Calculated properties

c-BP, Sb replacing B (Sb_B), 1 out of 27 by r2SCAN => unit cell dimension a 4.587 Å, doped-site bond distance d_avg, averaged over the 4 nearest neighbours 2.373 Å, relative change in volume per atom 3.344 %
FePd3Cu in Cmcm, (100) face, d_slab = 7.8 Å by r2SCAN => surface energy per unit area 1.81 J m⁻²
Mn3Ir2Pt10Ga in Pmm2, dopants far apart by MACE-MPA-0 (machine-learned potential) => pair association energy (negative favors association) 0.044 eV
ordered Hf2In0.5Ga0.5N in P-6m2 by HISS => computed bandgap energy 0.00 eV
Hf2ZrC2N in Cm by PBEsol => volume 12.1 A^3/atom
CdSb2 in P-3m1, (0001) face, d_slab = 11.0 Å by LDA (remark: doubtful: it includes the strain energy of another functional's geometry) => surface energy per unit area 1.10 J m⁻²
TeSe2 in C2, sheet, 5 layers by HSE06+D3 => ionization potential 5.51 eV
CuBiSF2 in Cmcm, (110) face, d_slab = 3.7 Å by r²SCAN+SOC => electron affinity χ 3.53 eV
Y3Ag3Si2Ge in P-62m, (10-10) face, d_slab = 6.0 Å by HSE06 => electronic density of states near the Fermi level (within about 0.2 eV) 0.236 states/eV per atom
IrB3 in P63/mmc, neutral vacancy on the B sublattice (V_B) (4-fold site), supercell of 32 atoms, under iridium-rich conditions by r²SCAN+D3(BJ)+SOC => formation energy 0.45 eV
LiInSe2 in R-3m by r²SCAN+rVV10 => E_f -0.99 eV per atom
CaZrIr4Si4 in P4/mmm, Pt replacing Ir (Pt_Ir), 1 out of 12 by BEEF-vdW (remark: doubtful: it includes the strain energy of another functional's geometry) => substitution energy 0.23 eV
Ga4AlAs4Sb in R3m by r2SCAN => unit cell dimension a 4.078 Å, c 49.91 Å
IrRuCo2Ni4Al8 in Fmm2 by PBEsol => computed bandgap energy 0.00 eV
Mg6Y2Zr in P6/mmm by WC => E_f 0.00 eV per atom
Ti3Nb2C4 in C2/m, (001) face, d_slab = 6.5 Å by r²SCAN+SOC => work function φ 3.44 eV
orthorhombic MnNiGe, (010) face, d_slab = 7.3 Å by PBEsol => surface energy per unit area 2.10 J m⁻²
Ba4PtPd2 in I-42d, Au replacing Pt (Au_Pt), 1 out of 4 by PBEsol (remark: doubtful: two programs disagree under PBEsol) => substitution energy 0.08 eV
ScZr3O in Pm-3m by r²SCAN-L => electronic density of states near the Fermi level (within about 0.4 eV) 0.947 states/eV per atom
Ti3Ru2Cu in P4/mmm by SOGGA => volume 14.0 A^3/atom
Ti3NbMn4 in Pmmm, W replacing Ti (W_Ti) (14-fold site), 1 out of 12 by r²SCAN+SOC => electronic density of states near the Fermi level (within about 0.4 eV) 0.912 states/eV per atom
Al2BAs3 in Imm2, (010) face, d_slab = 17.1 Å by r2SCAN => ionization potential 4.83 eV
Hf2Ni3CuAl2 in P3m1, (11-20) face, d_slab = 10.2 Å by LDA => electronic density of states near the Fermi level (within about 0.2 eV) 0.727 states/eV per atom
SrZnO2 in P3121, (10-10) face, d_slab = 16.3 Å by r²SCAN+D3(BJ) => surface energy per unit area 1.24 J m⁻²